Compound; Symmetry; Case; Method; Remark; Result
gas-phase insertion pathway from TaBr5 + SiHCl to Ta(SiHBrCl)Br4; -; -; PBE0-D3(BJ)//ωB97X-D3(BJ); "the same calculation in ωB97M-V missed its lab check on transition metals' reaction enthalpies; the bond is only partly broken in the product"; molar reaction enthalpy Δ_rH at T = 298 K -193.1 kJ/mol
polar orthorhombic HfO2; Pca2_1; Sr substituting for Hf, net spin moment: 1 μB for charge -1, 0 μB for charge -2; DD-r2SCAN; "one charge is never the lowest (negative U); such values missed their lab check"; "vertical transition energy for radiative electron capture, initial charge state -1 3.70 eV; vertical photoionization energy for hole emission from charge state -1 3.18 eV"
Ni-containing symmetric tilt CSL boundary Σ13 (431)[-111] in fcc-Cu; -; substitutional at Cu site, 1.02 solute atoms/nm²; r2SCAN + Landauer transport; "this method missed its lab check on pure metals' clean boundaries; the solute hardly binds there; the solute's site lies off the boundary plane; may not be converged"; "ΔRA relative to the clean boundary 0.010 fΩ m²; resistance-area product 0.152 fΩ m²; ⟨R⟩, average electron reflection probability 14.9 %; Landauer conductance per unit cross-sectional area 0.9836 ×10¹⁵ S/m²"
reaction Cu(hfac)(vtms)(g) + 2 Al(CH3)3(g) → CuAl(s) + Al(hfac)(CH3)2(g) + vtms(g) + 1/2 CH3CCH(g) + 5/2 CH4(g); -; hfac: hexafluoroacetylacetonate, vtms: vinyltrimethylsilane, SiC5H12; optB88-vdW//rev-vdW-DF2; this method missed its lab check, putting depositions too far uphill; "ΔE_elec of reaction -2.51 eV; Gibbs free energy change at 200 °C for gaseous reactants and products each at 1 bar -3.42 eV; Gibbs free energy change at 300 °C for gaseous reactants and products each at 1 bar -3.60 eV; Gibbs free energy change at 400 °C for gaseous reactants and products each at 1 bar -3.78 eV"
(Sr, W) co-doped monoclinic Hf0.5Zr0.5O2 (P21/c) with 6.25% Sr and 6.25% W on the cation sites; -; no applied stress, one SQS realization with cell contents Hf14Zr14Sr2W2O64; DFT (LDA); not checked against measurements; calculated band-gap energy (counting any defect levels) 2.47 eV
pristine (001) facet of C54-type TiSi2; -; Ti atom (bonded to 4 O, and to 2 Si of the surface) of intact adsorbed Ti(OiPr)4, adsorption density 0.64 nm⁻²; RPBE ΔSCF on r2SCAN+rVV10 geometries; "its lab check passed, but had no case like this; the thin slab distorts; the surface is metastable, as it has a lower form; less sure for a transition metal in a compound"; Ti 2p3/2 CLS relative to the substrate component 1.85 eV
ordered Ga0.75Al0.25P; P-43m; Pd substituting for Al, atomically ordered alloy; DFT-HSE06; a charge may not be stable; lowest stable charge state q -3 e
a-In–Ga–Zn–O with cation ratio In:Ga:Zn = 1:1:4; -; In atom (bonded to 5 O at 2.07 to 2.19 Å), defect-free, melt-quenched sample 5; LAK on r2SCAN geometries; "such values missed their lab check, which had only other elements; a learned potential made the glass"; nuclear quadrupole interaction constant C_Q(¹¹⁵In) 94 MHz
OsAl; Pm-3m; osmium atoms randomly occupying aluminum lattice sites, 12% of Al sites or 6.1 defects per 100 total sites, initial magnetic moments parallel; DFT-PBEsol; relaxed without spin; "volumetric mass density 14.5 g/cc; volume dilatation referred to a perfect lattice of as many sites (uncertain by no less than 0.5 percentage points) 1.1 %"
single Ga adatom on Si(100)-(2×1):H (1 H per Si dimer atom); -; -; transition-state theory on HSE06//r2SCAN+rVV10 with r2SCAN+rVV10's prefactor; the same calculation in r2SCAN+rVV10 missed its lab check on barriers; "jump rate per path along the easiest diffusion direction at 25 °C 2.4e+10 s⁻¹; jump rate per path along the easiest diffusion direction at 100 °C 5.8e+10 s⁻¹"
beta-Ga2O3; C2/m; pair made of Fe substituting for Ga and Li at an interstitial site, global-minimum configuration found for each charge state; DFT-HSE06; "the pair may not be bound; the supercell may bias an open shell's anisotropy; not checked against measurements"; "minimum eigenvalue of the elastic dipole tensor P(q = +2), electron chemical potential at the VBM (positive for a defect that expands the host) 0.0 eV; elastic dipole P_mid (intermediate eigenvalue, positive for outward expansion of the crystal), charge +2, E_F = VBM 6.3 eV; largest principal value of the elastic dipole tensor in charge state +2 with the Fermi level at the VBM (positive for lattice expansion) 9.7 eV"
rutile SnO2; P4_2/mnm; vanadium substituting for Sn, global-minimum configuration found for each charge state; DFT-HSE06; "the supercell may bias an open shell's anisotropy; not checked against measurements"; "change in formation energy per unit tensile biaxial strain in the (001) plane for charge state -1 with the Fermi level at the valence band maximum 35 meV/%; slope of defect formation energy vs. tensile strain, uniaxial stress along [100], charge -1, Fermi level at the valence band edge 7 meV/%"
hydroxylated α-Al2O3(0001) with 5.1 terminal and 5.1 bridging OH per nm²; -; etch step *Al + *OH + HCl(g) + H2O(g) → *Al-Cl + H2O(g) + H2O(g) (HCl turning OH into H2O, with H2O as the proton's relay), periodic slab with a lateral area of 1.37 nm²; r2SCAN+rVV10; -; Al–Cl distance of the newly created bond at the product geometry 2.10 Å
bare (111)-oriented rhodium surface; -; "W atom (in Cl2OW; bonded to O and 2 Cl, and to 2 Rh of the surface) of reacted WOCl4 (split into Cl2OW (on Rh) and 2 × Cl (on Rh)), adsorption density 1.01 nm⁻²"; r2SCAN+rVV10; other products may be lower; "W-O bond distance 1.74 Å; W-Cl bond length (min) 2.27 Å; maximum W–Cl bond length 2.35 Å; shortest W–Rh bond length to the surface 2.33 Å; maximum W–Rh bond distance to the substrate 2.59 Å; Δz above the uppermost heavy atom of the adsorbate-free surface 2.1 Å"
In replacing As near the interface of HfO2 on In-terminated InAs(001); -; 8.2 Å into the InAs from interface 1, the upper cation-terminated (001) face of InAs against HfO2, site bonded to 4 In; DFT-HSE06; one site in one model; "net spin magnetic moment in charge state +1 1 μ_B; length of the shortest bond formed by the In atom, with In, in the +1 charge state 2.755 Å; IAO partial charge on In (charge state +1) -0.02 e; largest atomic Hirshfeld spin population, on In, charge state +1 0.26 μ_B"
Al2Sc; Fd-3m; isolated 1.53 nm thick (111) slab, atomic layers: 13, termination: Al on Sc (both faces), unrelaxed first interlayer spacing: 1.64 Å, temperature: 300 K, current direction: [10-1]; RPBE on rescaled r2SCAN geometries; not checked against measurements; "ballistic conductance per unit width at E − E_F = -0.2 eV 10.8 G₀/nm; ballistic conductance per unit width at E − E_F = -0.1 eV 9.21 G₀/nm; ballistic conductance per unit width at E − E_F = +0.1 eV 8.12 G₀/nm; ballistic conductance per unit width at E − E_F = +0.2 eV 6.69 G₀/nm"